Computed values

Calculations on the 119Sn Mössbauer spectrum of orthorhombic La3Mn4Sn4 in Immm with r2SCAN meta-GGA yield an average isomer shift relative to CaSnO3 or SnO2 of 1.74 mm/s.